Computed values

Within WC, tetragonal EuFCl (space group P4/nmm, No. 129) is found to have a maximum local spin moment of 6.809 μB. tetragonal RbKBa2P2 (space group P-4m2, No. 115) (SL with (m, n) = (1, 1)) was studied in PBEsol, where its ΔE_f equals -0.65 eV/atom. LiSmSe2 (space group R-3m) was studied in PET-OMat-S (machine-learned potential), where its ΔE_f equals -1.68 eV/atom. tetragonal Y3PSbAs (space group P4/mmm, No. 123) (SL with (m, n) = (1, 1)) was studied in r²SCAN, where its average volume per atom equals 25.9 Å³ per atom. Within LDA, monoclinic MgCdC3 (space group P2/m, No. 10) (SL with (m, n) = (1, 1)) is found to have an average volume per atom of 11.6 Å³ per atom. trigonal ZnPd3Cu2 (space group P-3m1, No. 164) was studied in SevenNet-l3i5 (machine-learned potential), where its average volume per atom equals 13.9 Å³ per atom. ZrRu2SiGe (space group Pmmn) (2 + 2 superlattice) was studied in PBEsol+DMFT, where its largest long-lived d-shell local moment in the paramagnetic state equals 0.039 μB, its maximum short-time (τ = 0) d-shell moment equals 1.439 μB and its QP mass enhancement equals 1.076. orthorhombic Zr2Ti2Ag (space group Cmme, No. 67) (SL with (m, n) = (2, 2)) was studied in r²SCAN, where its average volume per atom equals 19.6 Å³ per atom. Within HSE06, cubic V6PdPt (space group Pm-3, No. 200) (SL with (m, n) = (1, 1)) is found to have an electronic DOS in a window of about ±0.4 eV centered on the Fermi energy of 0.830 states/eV per atom. Within PBEsol, orthorhombic ZrTiTa2V4Ge4 (space group Pmm2, No. 25) (SL with (m, n) = (1, 1)) is found to have a ΔE_f of -0.56 eV/atom. YZrNi2Al (space group Imm2) was studied in r²SCAN, where its density equals 6.222 g/cm^3, its mean NN distance equals 2.593 angstrom, its cell parameter a equals 4.067 angstrom, its b lattice parameter equals 5.295 angstrom, its cell length c equals 8.043 angstrom and its average distance d_avg from Ni to the 10 nearest atoms equals 2.734 angstrom. rhombohedral NbVSe4 (space group R3m, No. 160) (SL with (m, n) = (2, 2)) was studied in r2SCAN+D3(BJ), where its total magnetic moment per atom equals 0.25 μ_B/atom. Within r²SCAN, hexagonal LaCmBr6 (space group P-6, No. 174) is found to have a calculated E_gap of 3.49 eV. Within BEEF-vdW, Ru2Al3 (space group I4/mmm) is found to have an average volume per atom of 13.8 Å³ per atom. VCrSnC (space group P-3m1) was studied in PBEsol, where its average volume per atom equals 12.8 Å³ per atom. Within HSE06, tetragonal BiSbO4 (space group I4_1/a, No. 88) is found to have a ΔE_f of -1.26 eV/atom. Within r²SCAN, Cu3Si (space group Pmmn) is found to have an electronic DOS in a window of about ±0.4 eV centered on the Fermi energy of 0.251 states/eV per atom. Within EAM (force field), tetragonal WPtAl (space group P4/nmm, No. 129) is found to have a polycrystalline shear modulus in the Voigt-Reuss-Hill approximation of 37.45 GPa, a VRH Young's modulus of 102.8 GPa, an elastic constant C11 of 191.8 GPa, an elastic constant C12 of 84.41 GPa, an elastic constant C13 of 124.4 GPa and an elastic constant C33 of 162.7 GPa. Within rSCAN, tetragonal HfZrTi2Ge2 (space group P4mm, No. 99) (SL with (m, n) = (1, 1)) is found to have an electronic DOS in a window of about ±0.4 eV centered on the Fermi energy of 0.756 states/eV per atom. monoclinic ZrSnSSe3 (space group Cm, No. 8) was studied in r2SCAN+D3(BJ), where its average volume per atom equals 25.5 Å³ per atom. Within PBEsol, monoclinic BaNiPdGa (space group P2/m, No. 10) (SL with (m, n) = (1, 1)) is found to have an average volume per atom of 21.9 Å³ per atom. monoclinic Mg3Cd3S2Te4 (space group Cm, No. 8) was studied in HSE06, where its calculated E_gap equals 1.99 eV. Within r²SCAN, SrNiCuGe (space group P63mc) is found to have an electronic DOS in a window of about ±0.4 eV centered on the Fermi energy of 0.457 states/eV per atom. Within MACE-MPA-0 (machine-learned potential), rhombohedral Pt3Cu2 (space group R-3m, No. 166) is found to have a bulk modulus B_0 of 209 GPa.